compound & space group & method & lowest zone-center optical phonon frequency (negative if imaginary) [cm^-1] \\
\hline
rhombohedral CuGa4Ru3 & R-3m, No. 166 & SevenNet-l3i5 (machine-learned potential) & 72.23 \\
orthorhombic HfMnNSn & Cmcm, No. 63 & rVV10 & -204.4 \\